r²SCAN+U shifted to the HSE06 gap run on rhombohedral Ni3Na2Cl8 (space group R-3m) finished: direct absorption onset at α = 1 μm⁻¹ = 4.63 eV, calculated absorption onset relative to the band gap = 0.33 eV, direct absorption onset at α = 10 μm⁻¹ = 4.81 eV, direct optical absorption coefficient α at λ = 589 nm = 0.00 per μm, η_max of an ideal 0.5 μm thick solar cell (direct transitions only) = 0.0 %
r²SCAN+rVV10 run on C5H14Cl2N2O3Pt (space group P-1) finished: ⟨V_Bader⟩(N) = 8.9 Å³, ⟨V_Bader⟩(H) = 4.9 Å³, ⟨V_Bader⟩(Pt) = 21.0 Å³, ⟨V_Bader⟩(C) = 8.5 Å³, ⟨V_Bader⟩(O) = 16.6 Å³, ⟨V_Bader⟩(Cl) = 29.1 Å³
DFT (r2SCAN) run on monoclinic Pt4FeNb (space group C2/m) finished: average volume per atom = 15.2 Å3/atom
DFT (r2SCAN) run on orthorhombic In3MgSr2 (space group Fmmm) finished: reflectance at a wavelength of 450 nm = 53 %, reflectance at a wavelength of 550 nm = 57 %, reflectance at a wavelength of 633 nm = 63 %, reflectance at a wavelength of 650 nm = 64 %